Calculations on fluorite-type YH2 with PBE yield a magnetic moment of 0.00 μB/atom.
Calculations on lithium dysprosium oxide (LiDyO2) (space group Pnma) with r2SCAN (remark: 4f moments left out) yield a magnetic moment of 0.00 μB/atom.
With r2SCAN+U, we obtain for CsCrO3Br (space group C2/m) a magnetic moment of 0.00 μB/atom.
Calculations on SnSi7 (space group I-42m) with PBE yield a magnetic moment of 0.00 μB/atom.
Calculations on Co2O(PO4) (space group C2/c) with r2SCAN+rVV10 yield a magnetic moment of 0.00 μB/atom.
With r2SCAN, we obtain for tantalum boride (Ta2B9) (space group P31m) a magnetic moment of 0.00 μB/atom.
Calculations on RbTiF4 (space group P4/mmm) with r2SCAN+U yield a magnetic moment of 0.00 μB/atom.
With HSE06, we obtain for MgCO3 (space group R32) a magnetic moment of 0.00 μB/atom.
With r2SCAN, we obtain for NbMgKOF5 (space group P4mm) a magnetic moment of 0.00 μB/atom.
Calculations on Er3Rh5Al2 intermetallic (space group R-3m) with r2SCAN (remark: 4f moments left out) yield a magnetic moment of 0.00 μB/atom.
With r2SCAN+D4, we obtain for silver copper chloride (AgCuCl4) (space group P-1) a magnetic moment of 0.00 μB/atom.
With r2SCAN+U, we obtain for calcium manganese fluoride (CaMn2F6) (space group P-3m1) a magnetic moment of 0.00 μB/atom.
Calculations on thallium bismuth tin sulfide (Tl2Bi2SnS6) (space group P-31m) with r2SCAN+rVV10 yield a magnetic moment of 0.00 μB/atom.
Calculations on rhenium oxide (Re2O7) (space group C2/m) with r2SCAN+rVV10 yield a magnetic moment of 0.00 μB/atom.
With HSE06, we obtain for rubidium iron chloride (Rb4Fe3Cl12) (space group I4/mmm) a magnetic moment of 0.00 μB/atom.
Calculations on Li2CsAsS4 (space group I-42m) with PBEsol yield a magnetic moment of 0.00 μB/atom.
Calculations on thulium scandium oxide (Tm3ScO6) (space group R3) with r2SCAN (remark: 4f moments left out) yield a magnetic moment of 0.00 μB/atom.
With r2SCAN, we obtain for ordered Ba0.5Sr0.5Fe2O4 (space group Cmc21) a magnetic moment of 0.00 μB/atom.
With r2SCAN, we obtain for Mn5Ge3N (space group P63/mcm) a magnetic moment of 0.00 μB/atom.
With r2SCAN, we obtain for cesium sodium iron fluoride (Cs2NaFeF6) (space group Fm-3m) a magnetic moment of 0.00 μB/atom.
With r2SCAN, we obtain for gadolinium rhodium fluoride (GdRhF6) (space group R-3) a magnetic moment of 0.88 μB/atom.
Calculations on NH4P (space group P-1) with r2SCAN+D4 yield a magnetic moment of 0.00 μB/atom.
Calculations on NaOH (space group P21/c) with r2SCAN+rVV10 yield a magnetic moment of 0.00 μB/atom.
With PBE, we obtain for MgSi4B2 (space group Cmcm) a magnetic moment of 0.00 μB/atom.